DFT results

Formula & Symmetry & Functional & Net moment [μB per atom] \\
\hline
barium bismuth oxide (Ba₃Bi₂O₆) & I4/mmm & r²SCAN & 0.0 \\